Computed values

With r²SCAN, we obtain for ZnGaAlSe4 (I-4) a per-axis rms displacement of Zn atoms from equilibrium at 298 K of 0.112 angstrom, a per-axis rms displacement of Ga atoms from equilibrium at 298 K of 0.098 angstrom, a per-axis rms displacement of Al atoms from equilibrium at 298 K of 0.099 angstrom and a per-axis rms displacement of Se atoms from equilibrium at 298 K of 0.098 angstrom.